Calculated properties

crystal	system	functional	quadrupole coupling eQVzz/h of ⁹¹Zr [MHz]	net spin on the atom (in its Voronoi cell) [electrons]
m-ZrO2	nitrogen-scandium pair (N_O–Sc_Zr), charge +1, spin 1/2, on the O site with 3 Zr at a mean 2.09 Å, about C1 symmetry, nucleus: Zr with 7 O at 2.08 to 2.28 Å, 3.14 Å from the atom with the most spin	r2SCAN on HSE06 geometries	-43.6	0.008